When Ge2Si2Ti3V (Pm, No. 6) (constrained to the ZrTi3Si2Ge2 lattice) is calculated with DFT (PBEsol), the average DOS within approximately ±0.2 eV of the Fermi level is 0.668 states/eV per atom.
When AlTaO4 (P2/c) is calculated with HSE06+BSE, the lowest direct exciton binding energy is 0.762 eV, the optical gap (lowest bright exciton) is 4.828 eV and the n_BSE(589 nm) is 2.198.